DFT results

Calculations on the Ba₂LaAu(110) surface (space group #99) (8.3 Å thick) with HSEsol+SOC (remark: doubtful: it includes the strain energy of another functional's geometry) yield a surface energy σ of 0.47 J m⁻².

Calculations on the MgLaAg₂(10-10) surface (space group #194) (8.3 Å thick) with WC (remark: doubtful: it includes the strain energy of another functional's geometry) yield a surface energy σ of 1.32 J m⁻².